r²SCAN+rVV10 on r²SCAN geometries predicts that an Ru atom inserted into amorphous La2O3 (ensemble mean over amorphous models, lowest-energy site in each) (remark: not checked against measurements; a learned potential made the glass) has a (+4/+3) charge transition level above the VBM of 0.77 eV, a (+3/+2) charge transition level above the VBM of 1.79 eV, a (+2/+1) charge transition level above the VBM of 2.38 eV and a (+1/0) charge transition level above the VBM of 2.50 eV.
HISS predicts that interstitial Au in 4H-SiC (space group P63mc) (net spin 1 μB at charge 0 and 0 μB at charge -1, in a metastable form at charge 0) (remark: one charge is never the lowest (negative U); this method missed its lab check) has a (0/-1) charge transition level above the VBM of 2.52 eV and a (0/-1) charge transition level below the CBM of 1.16 eV.
r²SCAN predicts that P on Si's site in β-Si3N4 (space group P63/m) (in its lowest form at each charge) (remark: not checked against measurements) has a (+1/-1) charge transition level above the VBM of 3.32 eV, a dε(+1/-1)/dP, referenced to the VBM of 16 meV/GPa and a pressure coefficient of the depth of the (+1/-1) charge transition level below the conduction band edge of -2 meV/GPa.
HISS gives a Hf vacancy (V_Hf) in monoclinic HfO2 (space group No. 14) (μ_tot(q = -1) = 1 μB, μ_tot(q = -2) = 0 μB, q = -1 in a metastable atomic configuration) (remark: one charge is never the lowest (negative U); this method missed its lab check) a (-1/-2) charge transition level above the VBM of 2.61 eV and a (-1/-2) charge transition level below the CBM of 3.97 eV.
HSE06 predicts that Ta on Ga's site in beta-Ga2O3 (space group C2/m) (on the 4i site with 6 O neighbours at a mean 2.00 Å) (remark: a lower state may be missing; spin-orbit coupling matters here, and is left out; less sure for a partly filled d or f shell; the host's gap may be too narrow) has a (+2/+1) charge transition level above the VBM of 3.83 eV and a (+2/+1) charge transition level below the CBM of 0.40 eV.
rev-vdW-DF2 gives indium atom replacing tin in a free-standing 1T-SnS2 monolayer (remark: such values missed their lab check) a (+1/-1) charge transition level above the VBM of 0.44 eV, a (+1/-1) charge transition level below the CBM of 1.05 eV and a vacuum-aligned ε(+1/-1) of -6.51 eV.
r²SCAN predicts that Y interstitial in carbon-doped oxide (SiCOH) with CH3:Si = 2:3 (ensemble mean over amorphous models, lowest-energy site in each) (remark: not checked against measurements; the glass is a bond-switching model) has a (+2/+1) charge transition level above the VBM of 1.61 eV and a (+1/0) charge transition level above the VBM of 4.82 eV.
r²SCAN+rVV10 predicts that an adatom of Ti on free-standing monolayer 2H-MoTe2 (remark: the same atoms are lower as another defect; such values missed their lab check) has a (0/-1) charge transition level above the VBM of 1.36 eV, a (0/-1) charge transition level below the CBM of -0.18 eV and a vacuum-aligned ε(0/-1) of -3.72 eV.
G0W0@r²SCAN + r²SCAN+rVV10 relaxation energies predicts that a B interstitial (B_i) in alpha-As2Se3 (remark: a lower state may be missing; not converged with the cell's size; not checked against measurements) has a (+1/0) charge transition level above the VBM of 1.14 eV and a (0/-1) charge transition level above the VBM of 1.40 eV.
rev-vdW-DF2 gives single Ga vacancy in a freestanding GaSe monolayer (remark: such values missed their lab check) a (+1/0) charge transition level above the VBM of 0.12 eV, a (+1/0) charge transition level below the CBM of 1.74 eV, a vacuum-aligned ε(+1/0) of -5.89 eV, a (0/-1) charge transition level above the VBM of 0.65 eV, a (0/-1) charge transition level below the CBM of 1.21 eV and a vacuum-aligned ε(0/-1) of -5.36 eV.
HSE06 predicts that Ga on W's site in free-standing monolayer 2H-WS2 (remark: such values missed their lab check) has a (0/-1) charge transition level above the VBM of 1.33 eV, a (0/-1) charge transition level below the CBM of 1.03 eV and a vacuum-aligned ε(0/-1) of -4.78 eV.
DD-r²SCAN predicts that a Nb substitutional (Nb_Si) in diamond cubic Si (spin magnetic moments of 0 and 1 μB in charge states +1 and 0, respectively) has a (+1/0) charge transition level above the VBM of 0.32 eV and a (+1/0) charge transition level below the CBM of 0.82 eV. Experiment gives Si (Fd-3m) a defect level below the conduction band of 0.62 eV (for Nb, donor, Nb implanted, junction space-charge techniques).
HSE06 on r²SCAN geometries gives an extra Al atom in amorphous Si4O5N2 (mean over cells' lowest sites) (remark: not checked against measurements; a learned potential made the glass) a (+3/+1) charge transition level above the VBM of 0.78 eV.
r²SCAN predicts that O_i in a-In-Zn-O (In:Zn = 1:3) (site-averaged) (remark: a learned potential made the glass; not checked against measurements, and a related check on crystals missed) has a (0/-2) charge transition level above the VBM of 0.53 eV.
DD-RSH-CAM gives a Cu interstitial (Cu_i) in monoclinic ZrO2 (remark: a lower state may be missing; less sure for a partly filled d or f shell; this method missed its lab check) a (+3/+2) charge transition level above the VBM of 0.73 eV, a (+3/+2) charge transition level below the CBM of 5.56 eV, a (+2/+1) charge transition level above the VBM of 3.89 eV, a (+2/+1) charge transition level below the CBM of 2.40 eV, a (+1/-1) charge transition level above the VBM of 5.40 eV and a (+1/-1) charge transition level below the CBM of 0.89 eV.
r²SCAN+rVV10 predicts that Br on Te's site in free-standing monolayer GaTe (remark: such values missed their lab check) has a (+1/0) charge transition level above the VBM of 1.26 eV, a (+1/0) charge transition level below the CBM of 0.59 eV, a vacuum-aligned ε(+1/0) of -4.28 eV, a (0/-1) charge transition level above the VBM of 1.58 eV, a (0/-1) charge transition level below the CBM of 0.27 eV and a vacuum-aligned ε(0/-1) of -3.96 eV.
r²SCAN+rVV10 + spin-orbit coupling gives vanadium on W's site in free-standing monolayer WSe2 (2H) under 2% biaxial tension (remark: a carrier spreads over the cell; such values missed their lab check) a (0/-1) charge transition level above the VBM of 0.38 eV, a (0/-1) charge transition level below the CBM of 0.78 eV and a vacuum-aligned ε(0/-1) of -4.78 eV.
r²SCAN+rVV10 + spin-orbit coupling gives C on S's site in free-standing monolayer GeS (puckered) (remark: such values missed their lab check) a (+1/0) charge transition level above the VBM of -0.32 eV, a (+1/0) charge transition level below the CBM of 2.27 eV, a vacuum-aligned ε(+1/0) of -5.65 eV, a (0/-1) charge transition level above the VBM of 1.23 eV, a (0/-1) charge transition level below the CBM of 0.72 eV and a vacuum-aligned ε(0/-1) of -4.10 eV.
DD-r²SCAN gives a Pt interstitial (Pt_i) in α-quartz SiO2 (space group No. 154) (spin magnetic moments of 1 and 0 μB in charge states +1 and 0, respectively) a (+1/0) charge transition level above the VBM of 5.62 eV and a (+1/0) charge transition level below the CBM of 4.96 eV.
dielectric-dependent range-separated hybrid r²SCAN gives OH group replacing one S atom in a suspended 1T-HfS2 monolayer (remark: a shallow level, mostly set by the cell's size; depends on the cell's size; such values missed their lab check) a (+1/0) charge transition level above the VBM of 2.40 eV, a (+1/0) charge transition level below the CBM of 0.66 eV and a vacuum-aligned ε(+1/0) of -5.10 eV.
r²SCAN predicts that Pd replacing Zn (Pd_Zn) in B4 ZnO (spin magnetic moments of 2 and 3 μB in charge states +2 and +1, respectively) (remark: one charge would lose its carrier to a band; this method missed its lab check) has a (+2/+1) charge transition level above the VBM of -0.52 eV and a (+2/+1) charge transition level below the CBM of 1.78 eV.
r²SCAN with HSE06 band edges predicts that Si replacing Ca (Si_Ca) in α-CaF2 (remark: the host's gap may be too narrow) has a (+2/0) charge transition level above the VBM of 6.08 eV, a (+2/0) charge transition level below the CBM of 3.36 eV, a (0/-1) charge transition level above the VBM of 7.80 eV and a (0/-1) charge transition level below the CBM of 1.65 eV.
dielectric-dependent range-separated hybrid r²SCAN predicts that substitutional F on the S sublattice next to an adjacent V_S in the same S sublayer of unsupported monolayer 2H-MoS2 (remark: such values missed their lab check) has a (+1/0) charge transition level above the VBM of 1.10 eV, a (+1/0) charge transition level below the CBM of 1.66 eV, a vacuum-aligned ε(+1/0) of -5.56 eV, a (0/-1) charge transition level above the VBM of 2.22 eV, a (0/-1) charge transition level below the CBM of 0.53 eV and a vacuum-aligned ε(0/-1) of -4.43 eV.
HSE06 + a hydrogenic model with r²SCAN's band mass predicts that a Mg interstitial (Mg_i) in rutile SnO2 (remark: a lower state may be missing; the host's gap may be too narrow; this method missed its lab check) has a (+2/+1) charge transition level above the VBM of 2.76 eV, a (+2/+1) charge transition level below the CBM of 0.10 eV, a (+1/0) charge transition level above the VBM of 2.84 eV and a (+1/0) charge transition level below the CBM of 0.03 eV.
HSE06 predicts that Pt replacing Cu (Pt_Cu) in Cu2O (space group No. 224) (remark: not converged with the cell's size; spin-orbit coupling matters here, and is left out; less sure for a partly filled d or f shell) has a (+1/0) charge transition level above the VBM of 0.19 eV and a (+1/0) charge transition level below the CBM of 1.85 eV.
HSE06 gives Ti replacing La (Ti_La) in hexagonal La2O3 (space group No. 164) (most stable geometry for each charge state) (remark: not checked against measurements) a (+1/0) charge transition level above the VBM of 4.08 eV, a dε(+1/0)/dP, referenced to the VBM of -20 meV/GPa and a pressure coefficient of the depth of the (+1/0) charge transition level below the conduction band edge of 25 meV/GPa.
HISS gives Tc on Ga's site in InGaZnO4 (space group P2/m) (with its cations ordered, net spin 2 μB at charge +2 and 3 μB at charge +1) (remark: this method missed its lab check) a (+2/+1) charge transition level above the VBM of 2.34 eV and a (+2/+1) charge transition level below the CBM of 1.70 eV.
HSE06 predicts that free-standing hexagonal BN monolayer with one N atom replaced by Au (remark: such values missed their lab check) has a (+2/+1) charge transition level above the VBM of -0.87 eV, a vacuum-aligned ε(+2/+1) of -7.44 eV, a (+1/0) charge transition level above the VBM of 1.46 eV, a vacuum-aligned ε(+1/0) of -5.11 eV, a (0/-1) charge transition level above the VBM of 5.21 eV and a vacuum-aligned ε(0/-1) of -1.36 eV.
G0W0@r²SCAN + r²SCAN relaxation energies gives W replacing Ga (W_Ga) in hexagonal GaN (remark: spin-orbit coupling matters here, and is left out; less sure for a partly filled d or f shell; an unsure finite-size correction; the host's gap may be too narrow; not converged with the cell's size; not checked against measurements) a (+3/+2) charge transition level above the VBM of 1.57 eV.
r²SCAN predicts that a N interstitial (N_i) in C (space group No. 227) (most stable geometry for each charge state) has a (0/-1) charge transition level above the VBM of 3.49 eV, a dε(0/-1)/dP, referenced to the VBM of 1 meV/GPa and a pressure coefficient of the depth of the (0/-1) charge transition level below the conduction band edge of 4 meV/GPa.
r²SCAN with HSE06 band edges predicts that P replacing In (P_In) in InAl7N8 (space group No. 8) (alloy with an ordered atomic arrangement) (remark: the host's gap may be too narrow) has a (+2/0) charge transition level above the VBM of 4.02 eV and a (+2/0) charge transition level below the CBM of 0.51 eV.
DD-RSH-CAM + a hydrogenic model with r²SCAN's band mass gives Hf replacing Al (Hf_Al) in In3AlAs4 (space group No. 215) (alloy with an ordered atomic arrangement) (remark: spin-orbit coupling matters here, and is left out; less sure for a partly filled d or f shell; this method missed its lab check) a (+1/0) charge transition level above the VBM of 1.15 eV and a (+1/0) charge transition level below the CBM of 0.00 eV.